DFT results

rev-vdW-DF2 run on HCO* on F-precovered Ir(111), 13.6 F nm⁻², cell cross-section 1.03 nm^2 finished: total net Bader charge summed over the adsorbate atoms = 0.03 e, change in surface work function after adsorption = -0.44 eV, highest-frequency harmonic mode of the adsorbate = 2942 cm^-1
rev-vdW-DF2 run on CH3N(CH)NH2 adsorbed on W(110) finished: total net Bader charge summed over the adsorbate atoms = -0.74 e, work function change upon adsorption at one adsorbate per 1.14 nm² = -1.18 eV, highest-frequency harmonic mode of the adsorbate = 3352 cm^-1
r²SCAN+rVV10 run on AlMe2(OiPr) adsorbed on bare Si(100), with buckled dimers (p(2×2)), intact molecule, surface coverage 0.85 nm^-2 (remark: at best metastable, as a reacted form is lower in r2SCAN+rVV10) finished: q_ads (Bader, net) = -0.14 e, adsorbate-induced shift of the vacuum level = -0.48 eV
r²SCAN+rVV10 run on HfBr4 adsorbed on amorphous Si3N4 with 4.3 NH2 and 4.3 NH per nm², intact molecule, surface coverage 0.86 nm^-2 (remark: one small patch, and a learned potential made the glass; the surface is metastable, as it has a lower form; at best metastable, as a reacted form is lower in r2SCAN+rVV10) finished: q_ads (Bader, net) = -0.15 e, adsorbate-induced shift of the vacuum level = 1.79 eV
r²SCAN+rVV10 run on MoO2Cl2 over Ru(0001) partly covered by a (2×2) O adlayer of one-quarter monolayer in hcp threefold hollows, intact molecule, surface coverage 0.99 nm^-2 (remark: at best metastable, as a reacted form is lower in r2SCAN+rVV10) finished: q_ads (Bader, net) = -0.50 e, Φ(with adsorbate) − Φ(without adsorbate) = 0.42 eV, size of the Hirshfeld-partitioned spin moment on the adsorbed species = 0.73 Bohr magnetons
r²SCAN+rVV10 run on EtSH adsorbed on bare θ-TaN(0001), ending in Ta, intact molecule, surface coverage 1.12 nm^-2 (remark: the surface is metastable, as it has a lower form; at best metastable, as a reacted form is lower in r2SCAN+rVV10) finished: q_ads (Bader, net) = -0.41 e, Φ(with adsorbate) − Φ(without adsorbate) = -1.16 eV
rev-vdW-DF2 run on SiHF2 adsorbed on Si-terminated C54-TiSi2(111) finished: total net Bader charge summed over the adsorbate atoms = -0.36 e, work function change upon adsorption at one adsorbate per 1.36 nm² = 0.54 eV, highest-frequency harmonic mode of the adsorbate = 2079 cm^-1
r²SCAN+rVV10 run on TiI4 adsorbate on non-crystalline Al2O3 with an areal density of 7.2 OH groups per nm², intact molecule, surface coverage 0.90 nm^-2 (remark: partly dissociated, with a bond stretched by over 18%; one small patch, and a learned potential made the glass; the surface is metastable, as it has a lower form; a bond of the surface opens) finished: q_ads (Bader, net) = -0.12 e, adsorbate-induced shift of the vacuum level = 1.27 eV